Task: estimate the r2SCAN+rVV10 result for I-covered Cu(100) at a coverage of 7.9 I atoms/nm², starting from the clean surface (surface unit cell of 1.01 nm²) (remark: a rebuilt layer, which a real surface needn't reach).
Answer: mean Bader charge before the modification (surface Cu bonded to 1 I of the added atoms) -0.01 e, mean Bader charge after the modification (surface Cu bonded to 1 I of the added atoms) 0.11 e, mean length of the intact back bonds to Cu before the modification (surface Cu bonded to 1 I of the added atoms) 2.502 Å and mean length of the intact back bonds to Cu after the modification (surface Cu bonded to 1 I of the added atoms) 2.521 Å

Q: What does transition-state theory on optB88-vdW//r2SCAN+rVV10 give for the reaction BuSH → C4H9* + S* + H* (in which further bonds part too; BuSH = butanethiol) on bare W(110) (1.13 nm² cell, gas at 10 Pa) (remark: r2SCAN+rVV10 missed its lab check on sticking probabilities; a lower path may exist; with estimated vibrations)?
A: The log10 of the rate constant of the reaction from the adsorbed state in s⁻¹ (250 °C) is 4.4.